First-principles data

hafnium vanadium selenide Hf3VSe8, isolated sheet by PW91 (remark: doubtful) → work function 5.3 eV
indium sesquitelluride, isolated sheet, using the Sb2Te3 cell parameters by PBE → work function 5.4 eV
HfNbSe4, sheet, +1% uniaxial strain in its plane, at right angles to a shortest lattice vector, other dimensions held by WC → work function 5.1 eV
TaMoS2Se2, isolated sheet by LDA → work function 6.0 eV
hafnium zirconium tantalum selenide Hf2ZrTaSe8, isolated sheet, uniaxially strained in-plane by +0.5%, normal to a shortest lattice vector by PBEsol → work function 5.1 eV
WMoS4, sheet, +1.5% uniaxial strain in its plane, at right angles to a shortest lattice vector by PBEsol (remark: doubtful) → work function 5.7 eV
bismuth phosphide Bi3P4, isolated sheet, using the Bi3Se4 cell parameters by PBE → work function 5.6 eV
ordered Ti0.5Hf0.5SSe, isolated sheet by PBE → work function 5.5 eV
tantalum tungsten sulfide TaWS4, isolated sheet, biaxially strained in plane by +3.6% by PBE → work function 5.9 eV
zirconium tin selenide ZrSnSe4, isolated sheet, biaxially strained in plane by -0.8% by r2SCAN → work function 6.0 eV
hafnium vanadium sulfide HfVS4, isolated sheet, biaxially strained in plane by +2% by RPBE → work function 6.1 eV
tungsten rhenium oxide WReO6, isolated sheet, biaxially strained in plane by +1% by PBEsol (remark: doubtful) → work function 6.7 eV